Computed values

Compound  Symmetry  Method  Near-Fermi-level density of states (DOS, window half-width ≈ 0.2 eV) [states/eV per atom]
BeAu₂SiTe₄  I-42m, #121  DFT-r2SCAN  0.043